Calculated properties

r2SCAN+rVV10 predicts that tetrakis(dimethylamido)hafnium adsorbed on a full inhibitor layer of (dimethylamino)trimethylsilane (bound by SiMe3(NMe2) → SiC5H14N* + ½ H2; 1.9 per nm²), less one molecule per cell, on bare Ir(111) (1.59 nm² cell) has a shortest distance from the molecule's N to the surface's Ir of 2.14 Å, a shortest distance from the molecule's Hf to the surface's Ir of 2.74 Å, a height of the precursor's Hf above the undisturbed layer's top heavy atom of -2.3 Å and a net Bader charge of the adsorbed molecule of 0.31 e.